Simulation summary

uncharged VV defect in a (−0.5, −0.5, −0.5)%-strained 3C-SiC crystal by VASP (PBE) => zero-field splitting D 1680 MHz, rhombic splitting E 0.271 MHz, contact coupling a of ¹³C at C1 50.8 MHz, dipolar coupling b of ¹³C at C1 21.1 MHz
NV⁻ (diamond host, strain (+0.2, +2, 0)%) by VASP (PBE) => zero-field splitting D 2791 MHz, dipolar coupling b of ¹³C at C1 26.3 MHz
3C-SiC:VV⁰ (back atom: Sn) at ε = (−0.2, −0.2, −0.2)% by PBE spin-spin tensor => zero-field splitting D 1513 MHz